Calculated properties

DFT-HSE06 predicts that oxygen vacancy near the interface of silicon (001) with Si2N2O (2-coordinated site (all Si) in amorphous Si2N2O, 4.0 Å away from interface 1) (remark: one site in one model; one charge is only metastable; this method missed its lab check; includes rebonding) has a mass-weighted displacement ΔQ between the charge states (+2/0) of 10.5 amu^½ Å.

PBEsol on HSE06 geometries gives a nearest-neighbor Li_Zn–Zn_Ga pair in InGaZnO4 (P2/m) (Ga and Zn ordered in rows, charge -1, spin 1/2, about C1 symmetry, nucleus: Ga with 4 O at 1.83 to 1.88 Å, 2.65 Å from the atom with the most spin) (remark: the isotropic part lacks core polarization) an isotropic ⁶⁹Ga hyperfine coupling a of -29.1 MHz and an axial ⁶⁹Ga hyperfine coupling b (A∥ = a + 2b) of 0.28 MHz.

PBEsol ΔSCF on r²SCAN geometries predicts that a nearest-neighbor Ta_Hf–V_Zr pair in ordered Hf0.5Zr0.5O2 (Pc) (polar orthorhombic phase, Hf and Zr in alternate (001) planes, charge -1, atom: Zr with 6 O at 2.00 to 2.27 Å, 3.8 Å from the defect) (remark: such values missed their lab check, which had only other elements) has a core-level Zr 3d binding-energy shift (relative to the perfect crystal) of -0.05 eV.

DFT-HSE06 gives a Ge vacancy near the SiO2/Ge(001) interface (on the Ge side, 3.4 Å from interface 1, site with 4 Ge nearest neighbors, Fermi level at the Ge valence band maximum, Ge reservoir) (remark: one site in one model; not converged with the cell's size; not checked against measurements) a formation energy (charge +1) of 3.47 eV, a formation energy (charge -1) of 3.17 eV, a formation energy (charge -2) of 3.35 eV and a formation energy (charge -3) of 4.14 eV.

LAK on r²SCAN geometries gives a Ga atom (bonded to 5 O; to 4 O without the defect; 3.83 Å from the defect) at interstitial H (charge -1; as a hydroxyl; nearest metals Ga at 2.4 Å, Ga at 2.5 Å, Ga at 2.7 Å, Ga at 2.7 Å and Ga at 2.8 Å) in amorphous Ga2O3 (remark: such values missed their lab check; a learned potential made the glass; metals trap two of the electrons) a quadrupole coupling C_Q of ⁷¹Ga of -18.7 MHz.

RPBE//rev-vdW-DF2 predicts that the reaction Mo(CH2CHCHCH2)2(CH2CHCHCH)* → Mo(CH2CHCHCH2)2* + CH2CHCHCH* on Mo(110) has an activation barrier from the adsorbed reactant of 1.92 eV.

DLPNO-CCSD(T)/CBS//B3LYP-D4 plus ωB97M-V/SMD solvation predicts that the aqueous cleavage of the Si-O bond of Si(OSiH3)F2-OSiH3 (a cluster model of SiO2) by F⁻ (2 further explicit waters, etchant at 1 mol/L, associative path) (remark: this method missed its lab check; the change with temperature is unreliable) has a log10 of the Eyring rate per bond in s⁻¹ (80 °C, 1 mol/L of etchant) of 1.0.

DFT-r2SCAN predicts that Ti-doped orthorhombic Pbcn Hf0.5Zr0.5O2 with 12.5% of cation sites doped (epitaxial constraint: polar phase (111), biaxial strain +2%, orientation of lowest energy for this phase, 1 SQS, Hf14Zr14Ti4O64) (remark: not checked against measurements) has an energy relative to the polar Pca21 film of 0.7 meV per formula unit.

HSE06 ΔSCF on r²SCAN geometries predicts that a random atom in amorphous In-Zn oxide (In:Zn = 1:1) (defect-free) (remark: not checked against measurements; a learned potential made the glass) has a core-level O 1s binding-energy shift (relative to its element's mean in the defect-free film, mean over the 13 sites where it's bonded to 3 In and 1 Zn) of -0.04 eV, a core-level O 1s binding-energy shift (relative to its element's mean in the defect-free film, mean over the 6 sites where it's bonded to 4 In) of -0.09 eV, a core-level O 1s binding-energy shift (relative to its element's mean in the defect-free film, mean over the 8 sites where it's bonded to 1 In and 3 Zn) of -0.05 eV, a core-level Zn 2p binding-energy shift (relative to its element's mean in the defect-free film, mean over 14 sites) of 0.04 eV, a core-level Zn 2p binding-energy shift (relative to its element's mean in the defect-free film, lowest of 14 sites) of -0.32 eV and a core-level Zn 2p binding-energy shift (relative to its element's mean in the defect-free film, highest of 14 sites) of 0.41 eV.

LAK on r²SCAN geometries gives an H atom (neighbours Ga at 1.59 Å (which has 4 O); nearest O at 2.41 and 2.52 Å; H at 2.29 Å) at an O vacancy holding two H (charge 0; as two H on metals; the missing O was bonded to 3 Ga; nearest metals Ga at 1.9 Å, Ga at 2.3 Å, Ga at 2.4 Å, Ga at 2.9 Å and Ga at 3.0 Å) in a-InGaO (In:Ga = 1:2) (remark: such values missed their lab check, which had only other elements; a learned potential made the glass) a quadrupole coupling C_Q of ²H of 0.065 MHz and a field-gradient asymmetry η of 0.27.

RPBE predicts that Sc at the Mo/TiN coincidence phase boundary, (110) plane of Mo against the N-terminated (111) plane of TiN (solute coverage 1 atom per 0.98 nm², 14:13 coincidence cell, 0.8° rotation, TiN strained 0.2% and -2.7%) (remark: the same calculation in r2SCAN missed its lab check; an idealized interface, with no sites tried inside the TiN; the fracture surfaces are metastable) has a Rice-Wang change in the work of separation per solute atom (negative if embrittling) (solute on the TiN fracture surface) of -2.73 eV.

PBEsol on r²SCAN geometries predicts that Ru interstitial in a-SrTiO3 (net charge +2, mean of the cells) (remark: not checked against measurements; a learned potential made the glass; an electronic state is unsure; a lower path may be missing) has a barrier to migrate 10 Å from its lowest site of 2.73 eV.

RPBE gives a single H atom adsorbed on V(110) (remark: not checked against measurements; the slab's magnetism may be an artefact) an adsorption energy from the free atom (negative if bound) of -3.187 eV.

RPBE predicts that InN (P63mc) (WZ, [2-1-10] tension, other σij = 0) has a true tensile stress (at 15% tensile strain) of 16.1 GPa, a true tensile stress (at 17.5% tensile strain) of 17.6 GPa, a true tensile stress (at 20% tensile strain) of 18.6 GPa, a true tensile stress (at 22.5% tensile strain) of 18.9 GPa and a true tensile stress (at 23.8% tensile strain) of 18.8 GPa.

binary-encounter-Bethe (BEB) theory on G0W0 levels//ωB97X-D3(BJ) gives gaseous LaH(NMe2)2 (name: bis(dimethylamido)hydridolanthanum) (remark: not checked against measurements) a peak total electron-impact ionization cross section of 25.0 Å² and an electron energy at the peak of the ionization cross section of 68 eV.

DFT-r2SCAN gives a free-standing (001) slab, 1.14 nm thick, of TaP (I41md) (non-symmetric slab, 8 layers of atoms, tantalum-terminated upper face decorated with ordered chlorine adatoms at an areal density of 9 nm⁻²) a height of Cl above the film's highest atom of 1.88 Å and a shortest distance from adsorbed Cl to Ta of 2.51 Å.

rev-vdW-DF2 gives a parallel bilayer of GaSe-type AlS in AbbA BccB stacking (sites lettered from the bottom, anions in capitals) (remark: not checked against measurements) a valence band maximum relative to the vacuum above of -6.201 eV and a conduction band minimum relative to the vacuum above of -4.372 eV.

PBEsol on HSE06 geometries gives a nearest-neighbor Sc_Hf–Ti_Hf pair in monoclinic HfO2 (charge 0, spin 1/2, about C1 symmetry, nucleus: Ti with 7 O at 1.82 to 2.36 Å, part of the defect, 4.23 Å from the atom with the most spin) (remark: a lower, rearranged state exists) a net spin on the atom (in its Voronoi cell) of -0.003 electrons.

DFT-HSE06 gives a nearest-neighbor Ca_Al–Ge_Al pair in wurtzite AlN (charge -1, spin 1/2, about C1 symmetry, nucleus: Ca with 5 N at 2.19 to 2.96 Å, part of the defect, 3.28 Å from the atom with the most spin) (remark: this charge is never the stable one; the isotropic part lacks core polarization) a principal ⁴³Ca hyperfine value (smallest in size) of 0.04 MHz, a principal ⁴³Ca hyperfine value (middle in size) of 0.11 MHz and a principal ⁴³Ca hyperfine value (largest in size) of -0.28 MHz.

PBEsol on HSE06 geometries predicts that the complex formed by a Cl substitutional on C and a vanadium substitutional on Si in 4H-SiC (4H polytype, charge +2, spin 1, on the quasi-cubic site of C and the quasi-cubic site of Si, about C3v symmetry, nucleus: Si with 4 C at 1.84 to 1.91 Å, 3.17 Å from the atom with the most spin, mean of 6 alike) (remark: the isotropic part lacks core polarization) has an isotropic ²⁹Si hyperfine coupling a of -5.49 MHz and an axial ²⁹Si hyperfine coupling b (A∥ = a + 2b) of -0.45 MHz.

PBE0-D3(BJ)//ωB97X-D3(BJ) gives the gas-phase dissociative ionization e⁻ + Pd(NH2)(acac) → Pd(acac)⁺ + NH2 + 2 e⁻ (acac: acetylacetonato) (remark: not checked against measurements) a thermochemical threshold energy at 0 K of 9.61 eV.

r²SCAN+rVV10 gives a shorted capacitor of wurtzite GaN (0001) between N-ended VN(111) electrodes (8 cation planes thick, rock-salt VN strained to fit the film, abrupt single-domain model, at the interface that the polarization points toward) (remark: not checked against measurements; an electrode reconstructed) a distance from the film's outermost cations to the electrode's first plane of 1.87 Å, a buckling of the electrode's first plane of 0.24 Å, a Bader charge of the nearer half of the electrode of -5.38 e/nm², a mean Bader charge of the film's outermost N of -1.58 e and a greatest height of the film's N beyond its outermost cations of -0.58 Å.

DFT-HSE06 predicts that a nearest-neighbor Al_Ge–N_O pair in quartz-type GeO2 (charge 0, spin 1, about C1 symmetry, nucleus: O with 2 Ge at 1.74 Å, 3.05 Å from the atom with the most spin) has a principal ¹⁷O hyperfine value (smallest in size) of -2.32 MHz, a principal ¹⁷O hyperfine value (middle in size) of -2.38 MHz, a principal ¹⁷O hyperfine value (largest in size) of -5.68 MHz and a core-polarization part of the isotropic ¹⁷O hyperfine coupling of 0.64 MHz.

PBEsol on r²SCAN+rVV10 geometries gives a wurtzite Al0.86B0.14N(0001) film sandwiched between N-terminated VN(111) electrodes under short-circuit conditions (single-domain film of 8 cation layers, zigzag-chain ordering of the minority cation, NaCl-type VN coherently strained to the film) (remark: the same calculation in HSE06 missed its lab check; an electrode reconstructed; an interface reacted; sensitive to spin) an electron barrier (interface that the polarization points away from) of 3.29 eV, an electron barrier (interface that the polarization points toward) of 3.10 eV, a hole barrier (interface that the polarization points away from) of 1.16 eV and a hole barrier (interface that the polarization points toward) of 1.35 eV.

DFT-PBEsol gives the band of the symmetric Mo-O stretch of O bonded to Mo and Ti (one mode per cell) at the reacting site after the step MoO2Cl* → MoO2* + Cl* (earlier: MoO2Cl2 dissociates at its bond to Cl) on pristine anatase TiO2(101) surface (cell area 1.2 nm²) (remark: not checked against measurements; the product may have lower forms) an infrared intensity (per cell, field normal to the surface) of 76 km/mol.

LAK on r²SCAN geometries gives a Zn atom (bonded to 4 O and 1 H; to 4 O without the defect; 1.92 Å from the defect) at an O vacancy holding one H (charge +1; as H on metal; the missing O was bonded to 1 In, 1 Ga and 1 Zn; nearest metals In at 1.7 Å, Zn at 2.1 Å, Ga at 2.4 Å, In at 3.2 Å and In at 3.4 Å) in In-Ga-Zn oxide (amorphous, 2:3:1 metal atomic ratio) (remark: such values missed their lab check; a learned potential made the glass; includes a lasting rearrangement of the glass) a quadrupole coupling C_Q of ⁶⁷Zn of 13.6 MHz.

LAK on r²SCAN geometries predicts that P-4m2 GaAlAs2 with 3.4×10²⁰ Be atoms/cm³ occupying 3.12% of the Ga positions (atomically ordered alloy, neutral dopants on a regular lattice, r2SCAN cell of the dopant-free crystal, SOC off) (remark: not checked against measurements) has a shift of the valence band edge on doping (aligned at the host's cores) of 0.037 eV, a spectral weight kept by the valence band edge of 99 %, a share of the valence band edge on Be of 0.5 %, a shift of the conduction band edge on doping (aligned at the host's cores) of 0.037 eV, a spectral weight kept by the conduction band edge of 98 % and a share of the conduction band edge on Be of 0.3 %.

r²SCAN on r²SCAN+rVV10 geometries gives a C atom (in a molecule with no bond to the surface; bonded to 3 H and C; one of 3 alike) of intact adsorbed Sb(OEt)3 on α-cristobalite SiO2(101) with 4.9 single silanols per nm² (coverage 0.61 per nm²) (remark: less sure, as electrons probably drifted into a level that the hole pulls down) a Bader charge of C (with the core hole, counting its charge) of -1.08 e and an adsorbate's gain of Bader electrons with the core hole (which overstates the charge transfer) of 0.05.

RPBE predicts that diffusion of the substitutional P–V_Al complex along the [1-10]-axis Σ3 (111) symmetric tilt grain boundary of IrAl (CsCl type) (remark: not checked against measurements) has a migration barrier (along [1-10]) of 1.57 eV, a migration barrier (along [11-2]) of 1.57 eV, a migration barrier in the easiest direction minus the bulk's of -0.75 eV and a migration barrier in the easiest direction minus the bulk's, plus the segregation energy of -1.22 eV.

HSE06 ΔSCF on r²SCAN+rVV10 geometries predicts that a surface Al atom (bonded to 6 O; 1.6 Å below the adsorbate-free surface's top heavy atom) beside reacted HF (split into F (on Al) and H (on O)) on hydroxylated α-Al2O3(1-102) surface with 4.1 terminal and 4.1 bridging OH groups per nm² (areal coverage of 0.82 per square nanometer) (remark: its lab check passed, but had no case like this; other products may be lower) has a core-level Al 2p3/2 binding-energy shift (relative to the substrate's own line) of 0.27 eV.

rev-vdW-DF2 gives the reaction Ni(CH2CHCH2)2* + H* → Ni(CH2CHCH2)* + CH3CHCH2* on Ni-terminated δ-Ni2Si(100) (axes b < a < c) (remark: this method missed its lab check; the barrier may be far too high, as the path may not begin at the reactant's lowest pose) an activation barrier from the separately adsorbed reactants of 0.81 eV.

HISS gives O_i in a-Ga-Zn-O (Ga:Zn = 2:1) (averaged over sites) (remark: a learned potential made the glass; not checked against measurements; a lower hop is often missed) a lowest single-hop barrier (charge -2, the spare oxide ion moves on) of 1.03 eV.